[PBE+D3(BJ)] WMoO4 [Cm], freestanding sheet, 2-layer: electron affinity (EA) = 5.38 eV
[PBE] Cs2Na2TeS [P4mm], neutral vacancy on the Cs sublattice (14-fold site), 24-site supercell: mean outward NN displacement Δr around the defect = -0.046 Å, maximum host-atom displacement = 0.256 Å